Calculated properties

## CH₂CCH* dissociation into CH₂C* and CH* on Ru(0001)
RPBE//rev-vdW-DF2 results
remark: not checked against measurements
Δ_rE for separately adsorbed species: -0.48 eV

## CH₃CCH* → CH₂CCH* + H* on Mo(111)
r²SCAN+rVV10//rev-vdW-DF2 results
remark: not checked against measurements
Δ_rE for separately adsorbed species: -0.42 eV